First-principles data

Formula & Symmetry & Functional & Remark & Formation energy [eV/atom] \\
\hline
Bi$_4$As$_2$TeSe$_3$ & Cm, monoclinic & HSE06 & doubtful: it includes the strain energy of another functional's geometry & -0.2 \\
YSc2In3Te6 & C2/m & vdW-DF-cx & - & -1.0 \\
HfZr$_2$Au$_3$Ag$_3$Zn$_3$ & Imm2, orthorhombic & r²SCAN+D3(BJ)-ATM & doubtful: it includes the strain energy of another functional's geometry & -0.3 \\
CdLaY & Cmcm, orthorhombic & rev-vdW-DF2 & doubtful: it includes the strain energy of another functional's geometry & -0.2 \\